1. NbNi8Pt3 [P3m1]: DFT-r2SCAN magnetic moment per atom 0.39 μB per atom
2. monoclinic Ca$_{2}$CoVO$_{6}$ [P2$_{1}$/m, no. 11]: r²SCAN+U magnetic moment per atom 0.00 μB per atom
3. tetragonal Ca$_{2}$CuO$_{2}$F$_{2}$ [I4/mmm, no. 139]: DFT-r2SCAN magnetic moment per atom 0.00 μB per atom
4. monoclinic Mg$_{5}$MnSe$_{6}$ [C2/m, no. 12]: DFT-r2SCAN magnetic moment per atom 0.00 μB per atom
5. CuMg3O4 [Cmmm]: r²SCAN+U magnetic moment per atom 0.00 μB per atom
6. monoclinic Na$_{2}$CuBr$_{4}$ [C2/m, no. 12]: r²SCAN+U+rVV10 magnetic moment per atom 0.00 μB per atom
7. cubic Fr$_{2}$LiAmI$_{6}$ [Fm-3m, no. 225]: r²SCAN+rVV10 magnetic moment per atom 0.60 μB per atom
8. tetragonal LiCe$_{2}$AgO$_{2}$Te$_{2}$ [P-4m2, no. 115]: DFT-r2SCAN magnetic moment per atom 0.25 μB per atom